DFT results

crystal; symmetry; theory; remark; hole mass (harmonic mean over directions) [m_e]
Ti4N4SO; Cm, No. 8; r2SCAN+D3(BJ); -; 3.250
Ca3MgMo4O16; C2, No. 5; TM; doubtful; 3.519